formula & space group & functional & onset of opposite-spin states below the top of the valence band [eV] & opposite-spin conduction band edge above the CBM [eV] \\
\hline
KCoScCl6 & C2 & r2SCAN+U+rVV10 & 0.06 & 0.61 \\
InAlVF6 & P312, no. 149 & r2SCAN+U & 2.02 & 0.04 \\
pyrochlore Y2V2O7 & - & r2SCAN+U & 1.31 & 1.01 \\
K3NaU3S8 & R-3m, no. 166 & r2SCAN+rVV10 & 1.41 & 0.92 \\
MgMn8Si10O30 & P1, no. 1 & r2SCAN+U & 0.62 & 0.03 \\
C10H22CoN4O16P4 & P-1, no. 2 & r2SCAN+U+rVV10 & 0.42 & 0.24 \\
jokokuite (MnSO4·5H2O) & - & r2SCAN+U+rVV10 & 1.85 & 0.23 \\
CmPoBr & P4/nmm, no. 129 & r2SCAN+rVV10 & 0.34 & 0.42 \\
Rb3CaF6 & P-1, no. 2 & DFT-r2SCAN & 0.03 & 5.77 \\
Cs2PaI2Br4 & C2/m, no. 12 & r2SCAN+rVV10 & 1.91 & 0.49 \\
CdCr2Se3S & Imm2, no. 44 & DFT-r2SCAN & 0.09 & 0.09 \\
RbNpN2 & C2/m, no. 12 & DFT-r2SCAN & 0.53 & 0.26 \\
Fe5O7 & Cm, no. 8 & r2SCAN+U & 0.91 & 0.06 \\
CsPuSnI6 & P312, no. 149 & r2SCAN+U & 0.12 & 1.71 \\
Ba2CePaO6 & Fm-3m, no. 225 & DFT-r2SCAN & 3.65 & 0.06 \\
Ca5Co3Si4O16 & P-1, no. 2 & r2SCAN+U & 0.07 & 0.44 \\
MnWMoO6 & Pc, no. 7 & r2SCAN+U & 0.19 & 0.52 \\
Na2NpGeO6 & P4_2/m, no. 84 & r2SCAN+U & 0.24 & 0.10 \\
TlNiP3O9 & R3, no. 146 & r2SCAN+U & 0.00 & 0.75 \\
CaCuF4 & Pnc2, no. 30 & r2SCAN+U & 0.49 & 2.99 \\
Na2UBr6 & P-3m1 & r2SCAN+U & 0.70 & 1.04 \\
LiCr2AsO6 & R3, no. 146 & r2SCAN+U & 1.46 & 0.45 \\
Na2CeNpCl8 & P-1, no. 2 & r2SCAN+U & 1.99 & 0.85 \\
Np2SnCl8 & C2/m & r2SCAN+rVV10 & 1.31 & 0.31 \\